First-principles data

[DFT-HSE06] 2H-AlN, lithium at the aluminum position neighboring scandium at the aluminum position, charge +1, spin 3/2, about Cs symmetry, nucleus: N with 3 Al at 1.91 to 1.94 Å and 1 Li at 2.11 Å, with the most spin: nitrogen-14 hyperfine interaction tensor eigenvalue closest to zero = -4.72 MHz, ¹⁴N principal hyperfine coupling constant (middle by magnitude) = -4.77 MHz, principal ¹⁴N hyperfine coupling constant of largest magnitude = 28.9 MHz, core contribution to A_iso(¹⁴N) = -11.3 MHz
[DFT-HSE06] c-BN, copper at the boron position, charge 0, spin 1, about C2v symmetry, nucleus: N with 3 B at 1.49 to 1.53 Å and 1 Cu at 1.79 Å, 1.79 Å from the atom with the most spin, mean of 2 alike: nitrogen-14 hyperfine interaction tensor eigenvalue closest to zero = 0.43 MHz, ¹⁴N principal hyperfine coupling constant (middle by magnitude) = -1.01 MHz, principal ¹⁴N hyperfine coupling constant of largest magnitude = 10.1 MHz, core contribution to A_iso(¹⁴N) = -3.84 MHz
[DFT-HSE06] hexagonal GaN, fluorine at the nitrogen position neighboring zinc at the gallium position, charge 0, spin 1/2, about C1 symmetry, nucleus: N with 4 Ga at 1.93 to 1.95 Å, 1.95 Å from the atom with the most spin (remark: this charge is never the stable one): nitrogen-14 hyperfine interaction tensor eigenvalue closest to zero = 32.0 MHz, ¹⁴N principal hyperfine coupling constant (middle by magnitude) = 32.3 MHz, principal ¹⁴N hyperfine coupling constant of largest magnitude = 42.2 MHz, core contribution to A_iso(¹⁴N) = -2.73 MHz
[DFT-HSE06] β-Si3N4 (P63/m), carbon at the silicon position neighboring titanium at the silicon position, charge -1, spin 1/2, about Cs symmetry, nucleus: N with 1 C at 1.34 Å, 1 Si at 1.71 Å and 1 Ti at 1.99 Å, 1.99 Å from the atom with the most spin: nitrogen-14 hyperfine interaction tensor eigenvalue closest to zero = -1.85 MHz, ¹⁴N principal hyperfine coupling constant (middle by magnitude) = -2.36 MHz, principal ¹⁴N hyperfine coupling constant of largest magnitude = -3.70 MHz, core contribution to A_iso(¹⁴N) = 0.59 MHz